formula & space group & functional & remark & relative energy vs. the Pm ordering with 62% heteroatomic pairs [meV/atom] \\
\hline
In2Ga2P2SbAs & Cm & r²SCAN+D3(BJ) & doubtful: it includes the strain energy of another functional's geometry & 16.39 \\
Al$_{2}$GaInP$_{4}$ & P1 & PET-OMat-S (machine-learned potential) & - & 0.729 \\